{"compound": "single hydrogen atom at an oxygen vacancy site in a-InGaZnO4", "system": "q = -1, H–Ga = 1.52 Å, nearest O at 2.32 Å from H", "method": "r2SCAN", "remark": "a learned potential made the glass; this method's wavenumbers just missed their lab check", "harmonic ν_max of H [cm⁻¹]": 2086, "Bader charge of H [e]": -0.35}